Computed values

compound	symmetry	method	result
orthorhombic Th2LaPS4	Pnma	r²SCAN+rVV10	V/N 23.7 Å³/atom
cubic RuReVGe	F-43m	r²SCAN	shear modulus 119 GPa; elastic modulus 313 GPa